Computed values

compound & space group & theory & result \\
\hline
Sn5Te6 & No. 166 & rev-vdW-DF2 & theoretical density 6.37 g/cm^3; decomposition energy (negative if stable) 15 meV atom⁻¹; density of states at the Fermi level 0.59 per eV per atom \\
LuCoGa5 & No. 123 & r²SCAN & theoretical density 8.45 g/cm^3; decomposition energy (negative if stable) -14 meV atom⁻¹; atomization energy per atom 3.75 eV atom⁻¹; density of states at the Fermi level 0.25 per eV per atom \\
HfPd7As2 & No. 139 & r2SCAN+rVV10 & theoretical density 11.00 g/cm^3; decomposition energy (negative if stable) 16 meV atom⁻¹; atomization energy per atom 4.97 eV atom⁻¹; density of states at the Fermi level 0.46 per eV per atom \\
MgAu2SnS4 & No. 3 & r²SCAN & theoretical density 5.75 g/cm^3; decomposition energy (negative if stable) 105 meV atom⁻¹; atomization energy per atom 3.50 eV atom⁻¹ \\